Calculated properties

With PBEsol on r2SCAN geometries, we obtain for vacancy-assisted potassium migration in NbAl3 (I4/mmm, #139) (on Al's site, paired with a vacancy of Al, rich limits set by the pure elements or spontaneous vacancies, ignoring other compounds) (remark: the same calculation in r2SCAN missed its lab check; an upper bound; diffusion in real samples may be far faster) a Nb-rich activation energy for diffusion via equilibrium vacancies of 3.26 eV and an Al-rich activation energy for diffusion via equilibrium vacancies of 3.82 eV.
Calculations on a manganese atom occupying an aluminum lattice site (Mn_Al) in Al2SbAs (P-4m2, #115) (an ordered alloy) with r2SCAN+rVV10 with HSE06 band edges (remark: spin-orbit coupling matters here, and is left out; less sure for a partly filled d or f shell; this method missed its lab check) yield a (−/0) acceptor level above the valence band of 0.58 eV and a (−/0) acceptor level below the conduction band of 0.75 eV.
With optB88-vdW//rev-vdW-DF2, we obtain for adsorbed HCO on Rh(211) (cyclopentadienyl precoverage 1.7 nm⁻²) (1.78 nm² cell) (remark: the same calculation in rev-vdW-DF2 missed its lab check on clean surfaces; the search may have missed a lower arrangement of the layer) an energy of formation from CH4(g), H2O(g) and H2(g) of 0.92 eV.
With r2SCAN+rVV10, we obtain for (Ca, Si)-codoped w-Al0.67Sc0.33N with Ca on 2.08% and Si on 2.08% of cation sites (stress-free, one quasi-random Al30Sc16SiCaN48 cell, uniform polarization reversal through the layered hexagonal structure) (remark: not checked against measurements) a ferroelectric switching energy barrier of 92.3 meV per formula unit, an energy of the polarization-reversed state with respect to the starting state, for a fixed dopant arrangement of 10.2 meV per formula unit and a half of the polarisation reversal 2P_s along the c-axis of 110.4 μC cm⁻².
With optB88-vdW//rev-vdW-DF2, we obtain for the reaction Si3H8* + I* → SiH3SiH2SiH2* + HI* on Si-terminated Mo3Si(110) precovered with 5.9 I per nm² (1.35 nm² cell) (remark: the same calculation in rev-vdW-DF2 missed its lab check on clean surfaces' barriers; it may split as it lands; the layer rearranges into a higher form than its reference, and a lower one may exist) an activation barrier with respect to the separately adsorbed reactants of 2.00 eV.
Calculations on the reaction Al(N(CH3)2)(hfac)* → Al(hfac)* + N(CH3)2* on Al/Cu-terminated θ-CuAl2(101) (hfac: hexafluoroacetylacetonate) with harmonic transition-state theory on rev-vdW-DF2 (remark: this method missed its lab check on barriers) yield a log10(kf/s⁻¹) at 200 °C of 2.7, a log10(kf/s⁻¹) at 300 °C of 4.6, a log10(kf/s⁻¹) at 400 °C of 6.0 and a log10 of the site-normalized backward rate constant in s⁻¹ at unit coverages, 300 °C of 9.4.
Calculations on a random distribution of Ru on the Al sublattice of RuAl (Pm-3m, #221) (2.8 per 100 lattice sites, or 6% of the Al sites, begun with parallel moments) with DFT-PBEsol yield an RMS atomic displacement from lattice sites of 0.03 angstrom and a largest eigenvalue of the strain tensor relative to the volume-matched perfect crystal, in any cell, accurate to within 2 points of 0.1 %.
Calculations on the reaction Ti(CH3)Cl3* → Ti(CH2)Cl3* + H* on Si-terminated C54-TiSi2(111) precovered with 5.9 I per nm² (1.36 nm² cell) with RPBE//rev-vdW-DF2 (remark: an adsorbed state may be short-lived; the layer has a lower arrangement that the search missed; the surface itself rearranges; the reactant is unbound in this method, so this means little) yield an Ea from the adsorbed reactant of 2.67 eV.
Calculations on the decomposition of surface-bound Mo(PF3)5 to surface-bound Mo(PF3)4 and PF3 on silicon-terminated Mo5Si3(110) with r2SCAN+rVV10//rev-vdW-DF2 (remark: this method puts whole depositions too far uphill) yield a reaction energy E_rxn, non-interacting separate adsorbates of -1.20 eV.
Calculations on iPrOH adsorbed on fluorinated monoclinic ZrO2(-111), with 18.0 F per nm² (coverage 0.75 per nm², intact) with RPBE-D3//r2SCAN+rVV10 (remark: not checked against measurements; the surface is metastable, as it has a lower form; a bond of the surface opens) yield an adsorption energy, defined as E(adsorbate/surface) − E(surface) − E(free adsorbate) of -1.06 eV.
With DFT-PBEsol, we obtain for a single Sb adatom on bare MgO(100) (remark: not checked against measurements) an E_ads (vs. isolated atom, negative = bound) of -0.763 eV.
Calculations on a bilayer of GaSe-type In2SeTe (Se-In-In-Te from the bottom) sliding from AbbA BaaB to AbbA CbbC stacking (sites lettered from the bottom, anions in capitals) with rev-vdW-DF2 (remark: not checked against measurements) yield a lattice parameter fixed to that of the isolated monolayer of 4.183 angstrom, a change in the electrostatic potential discontinuity, top-side minus bottom-side vacuum of -18.4 mV and a switchable P_2D (half the absolute change in vertical dipole per area) of 0.082 pC/m.
Calculations on an In atom (bonded to 4 O; to 5 O without the defect; 3.58 Å from the defect) at interstitial H (charge -1; as H on metal; nearest metals In at 1.9 Å, In at 2.0 Å, Zn at 2.7 Å, In at 2.9 Å and In at 3.5 Å) in amorphous In-Zn oxide (In:Zn = 5:1) with HSE06 on r2SCAN geometries (remark: such values missed their lab check, which had only other elements; a learned potential made the glass; usually not the lowest form at this charge; includes a lasting rearrangement of the glass) yield a ¹¹⁵In NMR quadrupolar coupling parameter C_Q of 184 MHz.
Calculations on a nitrogen atom occupying an oxygen lattice site neighboring a zirconium atom occupying a hafnium lattice site (N_O–Zr_Hf) in ferroelectric orthorhombic HfO2 (charge 0, spin 1/2, on the O site with 3 Hf at a mean 2.10 Å, about C1 symmetry, nucleus: Zr with 6 O at 2.04 to 2.24 Å and 1 N at 2.19 Å, part of the defect, 2.19 Å from the atom with the most spin) with hybrid DFT (HSE06) (remark: the electron may be partly the host's own; the sign means little, as η is near 1) yield a ⁹¹Zr quadrupole coupling constant CQ of -28.5 MHz and a ηQ of 0.99.
With r2SCAN on PBEsol geometries, we obtain for Co on Ag's site at the 1/2⟨110⟩ edge dislocation in Ag (Fm-3m) (Burgers vector 1/2⟨110⟩, line along ⟨112⟩, glide plane (111), one defect per 9.9 Å of line) (remark: this method missed its lab check) an Eb to the dislocation, positive if attractive of 0.06 eV.
Calculations on Al(CH3)ClI* → Al(CH3)I* + Cl* on η2-CuAl(001) (Al/Cu-terminated, axis convention b < c < a) with optB88-vdW//rev-vdW-DF2 (remark: the same calculation in rev-vdW-DF2 missed its lab check) yield an Ea from the adsorbed reactant of 0.34 eV and a transition-state energy relative to the gas-phase reactant of -1.87 eV.
Calculations on F on O's site next to Hf on Y's site in cubic Y2O3 (Ia-3) (charge -1, spin 1/2, on the Y site with 6 O at a mean 2.28 Å, about C1 symmetry, nucleus: Y with 6 O at 2.23 to 2.36 Å, 3.76 Å from the atom with the most spin) with r2SCAN on HSE06 geometries yield a N↑ − N↓ in the atom's Voronoi cell of 0.115 electrons.
Calculations on gaseous GaMe(NCO) (name: (isocyanato)(methyl)gallium) with G0W0@ωB97X-D3(BJ)//ωB97X-D3(BJ) (remark: not checked against measurements) yield a vertical ionization energy from occupied level 13 (counted from the HOMO, degenerate levels as one) of 33.3 eV.
Calculations on one Hf atom on free-standing monolayer 1H-MoTe2 with one Mo vacancy with HSE06+rVV10 on r2SCAN+rVV10 geometries (remark: the same calculation in r2SCAN+rVV10 missed its lab check) yield an E_bind at the most favourable binding site, free-atom reference, positive when bound of 11.70 eV and a ΔE at the most stable site, relative to an adatom on the defect-free sheet of -9.49 eV.
With PBEsol (partly with r2SCAN force constants) + T-matrix and Boltzmann transport, we obtain for the fluorine interstitial (F_i) in cubic diamond (C) (charge -1, no free-carrier scattering, 1e20 defects/cm³) (remark: the same calculation in r2SCAN missed its lab check on dopants that give free carriers; may not be converged in the phonon mesh; from a small supercell, whose images affect the defect strongly; rough, as an atom is too loosely held to be harmonic) a κph at 300 K for a 20 nm phonon-boundary scattering length of 66.2 W/(m·K), a κph at 300 K for a 100 nm phonon-boundary scattering length of 198 W/(m·K) and a κph at 300 K for a 1000 nm phonon-boundary scattering length of 495 W/(m·K).
With HSE06 on r2SCAN geometries, we obtain for an O atom (bonded to 1 In and 3 Zn at 1.99 to 2.10 Å) in indium zinc oxide (amorphous, 1 In per 1 Zn) (defect-free, quenched sample 7) (remark: such values missed their lab check; a learned potential made the glass; the sign means little, as η is near 1) a C_Q (e²qQ/h) of ¹⁷O of 2.91 MHz.
With hybrid DFT (HSE06), we obtain for C on Al's site next to Mg on Al's site in α-Al2O3 (R-3c) (charge +2, spin 1, about C1 symmetry, nucleus: O with 2 Al at 1.85 to 1.90 Å and 1 Mg at 1.97 Å, with the most spin) a p contribution to the site's PAW-sphere spin magnetisation of 0.662 electrons.
With DFT (r2SCAN), we obtain for W in place of Ru at the RuAl(110) / TiN(111) (Ti-terminated) coincidence interface (most stable site, one solute atom per 1.64 nm², matched at 13:21 surface cells, rotated by 11.3°, TiN strained by 1.7% and -1.2%) (remark: an idealized interface, with no sites tried inside the TiN) a nearest Ru neighbor distance of the W solute of 2.50 angstrom, a nearest Al neighbor distance of the W solute of 2.63 angstrom, a net atomic charge of the W solute (Bader) of -0.33 e and a Voronoi cell volume of the W solute of 14.3 Å³.
Calculations on a vacancy on the sulfur sublattice (V_S) in cubic ZnS (net spin 0 μB at charge +2 and 1 μB at charge +1) with DFT (r2SCAN) (remark: one charge is never the lowest (negative U); this method missed its lab check) yield a (+/2+) double donor level above the valence band of 1.59 eV and a (+/2+) double donor level below the conduction band of 1.12 eV.
With DFT (r2SCAN), we obtain for the F-43m AlP host with magnesium incorporated at 3.12% of the aluminum lattice positions (7.6×10²⁰ cm⁻³) (periodic array of neutral dopants, at the undoped r2SCAN lattice) (remark: not checked against measurements) a mean lattice strain Δa/a on cell relaxation of 0.181 %, a linear lattice dilation per unit dopant density of 2.37 Å³ and a computed lattice-strain contribution to the doping-induced band gap change of 0.010 eV.
Calculations on a free-standing (101) slab of tetragonal (P42/nmc) ZrO2 with 6 cation layers (indexed on a 3.6 × 3.6 × 5.2 Å cell, bare, doped with 1 Al for Zr and 1 F for O per 45 Å² cell, dopants in the middle layers) with one-shot HSE06 on r2SCAN+rVV10 orbitals and geometries (remark: not checked against measurements; the k-mesh can miss a band edge) yield an ionization energy of the surface with the higher vacuum level of 7.88 eV, an E_vac − E_VBM at the surface with the lower E_vac of 7.85 eV, an E_vac − E_CBM at the surface with the higher vacuum level of 2.41 eV, an electron affinity Eea of the termination with the lower vacuum energy of 2.38 eV and a computed band gap (counting any surface states) of 5.5 eV.
Calculations on a Sb adatom on bare InAs(110) with transition-state theory on HSE06//r2SCAN+rVV10 with r2SCAN+rVV10's prefactor (remark: the same calculation in r2SCAN+rVV10 missed its lab check on barriers) yield a hopping rate per path in the second easiest direction at 25 °C of 2.1e-05 s⁻¹, a hopping rate per path in the second easiest direction at 100 °C of 0.058 s⁻¹, a hopping rate per path in the second easiest direction at 250 °C of 490 s⁻¹ and a hopping rate per path in the second easiest direction at 400 °C of 74000 s⁻¹.
Calculations on an O atom (bonded to 3 Ga; 2.31 Å from the defect) at an O vacancy holding one H (charge +1; as H on metal; the missing O was bonded to 3 Ga; nearest metals Ga at 1.9 Å, Ga at 2.2 Å, Ga at 2.6 Å, Ga at 2.7 Å and Ga at 2.9 Å) in amorphous-phase Ga2O3 with DFT (r2SCAN) (remark: such values missed their lab check; a learned potential made the glass) yield a C_Q (e²qQ/h) of ¹⁷O of 5.14 MHz and an asymmetry parameter η of the electric field gradient tensor of 0.46.
Calculations on the intermediate in the aqueous cleavage of the Si-O bond of Si(CH3)(OH)2-OSiH3 (a cluster model of a low-k organosilicate) by HF (1 further explicit water, etchant at 1 mol/L, associative path; at this point: adduct) with ωB97M-V/SMD//B3LYP-D4 yield a WBI(Si–O_leaving) of 0.57, a central Si atomic charge (IAO) of 1.84 e, a charge of the departing O atom in the intrinsic atomic orbital basis of -1.05 e and a bond order (Wiberg) of the new Si–F linkage of 0.47.
With transition-state theory on rev-vdW-DF2//r2SCAN+rVV10, we obtain for the reaction GeH3C4H9(g) → GeH2C4H9* + H* (dissociative adsorption; GeH2C4H9 goes to the Si adatom and H to the Si rest atom) at an adatom and the nearest rest atom (bare Si and bare Si) on clean Si(111)-2x2, adatom model (1.54 nm² cell) (remark: r2SCAN+rVV10 missed its lab check on barriers; a barrierless path may exist; a lower path may exist) a common logarithm of the rate constant in s⁻¹ for the adsorbed reactant to cross the barrier at 400 °C of 7.5, a common logarithm of the rate constant in s⁻¹ for the adsorbed reactant to cross the barrier at 600 °C of 8.7, a common logarithm of the rate constant in s⁻¹ for the adsorbed reactant to cross the barrier at 800 °C of 9.4 and a common logarithm of the rate constant in s⁻¹ for the adsorbed reactant to cross the barrier at 1000 °C of 9.9.
With DFT (r2SCAN), we obtain for a calcium atom occupying an aluminum lattice site neighboring a vacancy on the nitrogen sublattice (Ca_Al–V_N) in AlN (charge 0, atom: Al with 3 N at 1.85 to 1.90 Å, 1.9 Å from the defect) (remark: the vacancy's electrons may be shared out unevenly) a ground-state partial charge on aluminum from Bader analysis of 1.79 e and an Al Bader charge variation ΔQ with respect to the perfect lattice of -0.61 e.
With LC-ωPBE-D3(BJ)/SMD//B3LYP-D4, we obtain for attack by H2PO4⁻(aq) on the SiON model cluster Si(OSiH3)2(NH2)-NHSiH3 with rupture of the Si–N bond (3 further explicit waters, etchant at 1 mol/L, associative path) (remark: this method missed its lab check; probably overstates the barrier, as another protonated group would leave first; ωB97M-V's Si-N barriers are far below those from measured etch rates) an activation free energy at 25 °C (largest rise from the reactants or any earlier minimum) of 47.7 kJ mol⁻¹ and a base-10 logarithm of the per-bond Eyring rate in s⁻¹ at 25 °C and an etchant concentration of 1 mol L⁻¹ of 4.4.